{"compound": "Hf3N4", "space_group": "No. 12", "system": "temperature: 1600", "method": "PET-MAD", "difference between the largest and the smallest expansion along the cell's axes, from 300 K to 1600 K, in dynamics under a universal potential [10⁻⁶/K]": 2.2}
{"compound": "LaW4Mo2N9", "space_group": "No. 38", "system": "temperature: 1600", "method": "PET-MAD", "difference between the largest and the smallest expansion along the cell's axes, from 300 K to 1600 K, in dynamics under a universal potential [10⁻⁶/K]": 1.0}